Simulation summary

the WC-type NbN (11-20) surface (8.9-Å-thick slab) was studied in DFT-PBEsol, where its electronic density of states near the Fermi level (within about 0.2 eV) equals 0.562 states/eV per atom.
Within DFT (r2SCAN), the C49 ZrSi2 (110) surface (10.7-Å-thick slab) is found to have an electronic density of states near the Fermi level (within about 0.2 eV) of 0.309 states/eV per atom.
Within DFT-PBEsol, a 2D sheet of C2 Fe1 N2 S2 (C2/m) (layer count 2) is found to have an electronic density of states near the Fermi level (within about 0.2 eV) of 0.470 states/eV per atom, a spin polarization near E_F of -89.02 % and a largest atomic spin magnetic moment of 3.276 μB.
WCu (P4/nmm) was studied in DFT-PBEsol, where its electronic density of states near the Fermi level (within about 0.2 eV) equals 0.536 states/eV per atom.
the hafnium telluride HfTe2 (P-3m1) was studied in DFT (LDA), where its electronic density of states near the Fermi level (within about 0.2 eV) equals 0.311 states/eV per atom and its average v_F equals 5.270 10⁵ m/s.
Within DFT (r2SCAN), a (001) slab of hafnium germanide HfGe2 (Cmcm) (7.5-Å-thick slab) is found to have an electronic density of states near the Fermi level (within about 0.2 eV) of 0.377 states/eV per atom.
A (10-10) slab of zirconium tantalum carbide ZrTa2C3 (P-3m1) (8.3-Å-thick slab) was studied in DFT (r2SCAN), where its electronic density of states near the Fermi level (within about 0.2 eV) equals 0.284 states/eV per atom.
Within DFT-PBEsol, the (11-20) surface of HfMoN2 (P-6m2) (5.9 Å film) is found to have an electronic density of states near the Fermi level (within about 0.2 eV) of 0.595 states/eV per atom.
The (101) surface of CuO (P42/mmc) (5.0 Å film) was studied in vdW-DF2, where its electronic density of states near the Fermi level (within about 0.2 eV) equals 0.628 states/eV per atom.
A 2D sheet of vanadium selenide VSe2 (P-3m1) (layer count 3) was studied in vdW-DF, where its electronic density of states near the Fermi level (within about 0.2 eV) equals 0.561 states/eV per atom, its spin polarization near E_F equals -6.33 % and its largest atomic spin magnetic moment equals 0.601 μB.
Within DFT-PBEsol, a (10-10) slab of chromium iron antimonide CrFeSb2 (P-3m1) (13.6-Å-thick slab) is found to have an electronic density of states near the Fermi level (within about 0.2 eV) of 0.934 states/eV per atom, a spin polarization near E_F of 2.01 % and a largest atomic spin magnetic moment of 2.887 μB.
Within r²SCAN+D3(BJ)-ATM+SOC, the ordered Hf0.5Ti0.5Si (010) surface (Pmc2_1) (10.3-Å-thick slab) is found to have an electronic density of states near the Fermi level (within about 0.2 eV) of 0.643 states/eV per atom.
A (010) slab of titanium silicide TiSi (Cmmm) (6.3-Å-thick slab) was studied in DFT-PBE, where its electronic density of states near the Fermi level (within about 0.2 eV) equals 0.772 states/eV per atom.
Within DFT-PBE, tetragonal SnP is found to have an electronic density of states near the Fermi level (within about 0.2 eV) of 0.248 states/eV per atom and an average v_F of 13.58 10⁵ m/s.
C2 Hf2 N3 Zr3 (Immm) was studied in DFT-PBE, where its electronic density of states near the Fermi level (within about 0.2 eV) equals 0.247 states/eV per atom.
A (100) slab of barium copper oxide Ba2CuO3 (Immm) (7.6-Å-thick slab) was studied in DFT-PBEsol, where its electronic density of states near the Fermi level (within about 0.2 eV) equals 0.220 states/eV per atom.
Within DFT-PBEsol, the (110) surface of fluorite-type CoSi2 (Fm-3m) (7.5 Å film) is found to have an electronic density of states near the Fermi level (within about 0.2 eV) of 0.637 states/eV per atom.
Within DFT (r2SCAN), the tungsten molybdenum nitride WMoN (R3m) is found to have an electronic density of states near the Fermi level (within about 0.2 eV) of 0.508 states/eV per atom and an average v_F of 4.131 10⁵ m/s.
Within DFT-PBEsol, the (11-20) surface of CoFe (R-3m) (7.5 Å film) (remark: doubtful) is found to have an electronic density of states near the Fermi level (within about 0.2 eV) of 1.152 states/eV per atom and a spin polarization near E_F of -66.70 %.
the ordered Ta0.5Nb0.5N (11-20) surface (P-6m2) (8.9-Å-thick slab) was studied in DFT (LDA), where its electronic density of states near the Fermi level (within about 0.2 eV) equals 0.389 states/eV per atom.
Within DFT (r2SCAN), the B2 RuAl (110) surface (8.4-Å-thick slab) is found to have an electronic density of states near the Fermi level (within about 0.2 eV) of 0.783 states/eV per atom.
A film, in (10-10) orientation, of B1 P1 (thickness ≈ 8 Å, In substituted for the outermost B) was studied in DFT-PBEsol, where its electronic density of states near the Fermi level (within about 0.2 eV) equals 0.368 states/eV per atom.
A (110) slab of strontium zinc nitride SrZn2N2 (P2/m) (10.2-Å-thick slab) was studied in DFT-PBEsol, where its electronic density of states near the Fermi level (within about 0.2 eV) equals 0.086 states/eV per atom.
Within DFT (r2SCAN), a (010) slab of tantalum niobium phosphide TaNb5P6 (Imm2) (15.1-Å-thick slab) is found to have an electronic density of states near the Fermi level (within about 0.2 eV) of 0.382 states/eV per atom.